First-principles data

HfZr3Ni6 (Cm) by r2SCAN -> density of states within about 0.4 eV of the Fermi level 0.930 states/eV per atom, energy of mixing from Zr2Ni3 and Hf2Ni3 in the Cmce structure 0.424 meV/atom
SrRh4Si3 (P4/mmm, no. 123), neutral point defect Sr_i, 32-atom cell by PBEsol -> density of states within about 0.4 eV of the Fermi level 0.409 states/eV per atom
Y2Ni4Ge3Si (P-4m2, no. 115), point defect Pt_Ni (site 2 of 3), 1 in 16 by PBEsol -> density of states within about 0.4 eV of the Fermi level 0.521 states/eV per atom
WMo3Fe8 (P3m1, no. 156), neutral point defect v_Mo (next to 12 Fe, 3 Mo and 1 W), 36-atom cell by r2SCAN+rVV10 -> density of states within about 0.4 eV of the Fermi level 0.775 states/eV per atom, spin polarisation near the Fermi level -1.06 %, net spin moment of the cell 60.46 μB, largest spin moment on one atom 2.739 μB
Hf4Mn (I4/m, no. 87), neutral point defect C_i, 25-atom cell by MS0 -> density of states within about 0.4 eV of the Fermi level 0.846 states/eV per atom
CaScPt2Al (I-4m2) by HSE06 -> density of states within about 0.4 eV of the Fermi level 0.420 states/eV per atom
filled skutterudite CaFe4Sb12 by r2SCAN -> density of states within about 0.4 eV of the Fermi level 0.392 states/eV per atom, spin polarisation near the Fermi level -80.77 %, largest spin moment on one atom 0.878 μB
Ba2CaBiO6 (R-3) by OFR2 -> density of states within about 0.4 eV of the Fermi level 0.845 states/eV per atom
Ba2FeO2F2 (I4/mmm, no. 139) by PBEsol -> density of states within about 0.4 eV of the Fermi level 0.364 states/eV per atom, spin polarisation near the Fermi level -76.46 %, largest spin moment on one atom 3.025 μB
Mo12PtSi3 (Pmmm, no. 47), neutral point defect v_Mo (site 3 of 5), 32-atom cell by PBEsol -> density of states within about 0.4 eV of the Fermi level 0.651 states/eV per atom
Nb5Si3 (Fmmm), Pd substituting for Si (9-fold site), 1 in 12 by PBEsol -> density of states within about 0.4 eV of the Fermi level 0.429 states/eV per atom
Cu2ZnGeSTe3 (Cm), Hg substituting for Zn, 1 in 4 by r2SCAN -> density of states within about 0.4 eV of the Fermi level 0.114 states/eV per atom
Ba2NiSbO6 (Fm-3m, no. 225) by TM -> density of states within about 0.4 eV of the Fermi level 0.206 states/eV per atom
Ca2Ag2Al3 (C2/m, no. 12) by r2SCAN -> density of states within about 0.4 eV of the Fermi level 0.451 states/eV per atom
NbSn4S6Se4 (P3m1, no. 156), point defect Br_S (site 2 of 6), 1 in 24 by r2SCAN+rVV10 -> density of states within about 0.4 eV of the Fermi level 0.235 states/eV per atom
Sc8Se (P-62m), neutral Sc vacancy (13-fold site), 27-atom cell by PBEsol -> density of states within about 0.4 eV of the Fermi level 1.285 states/eV per atom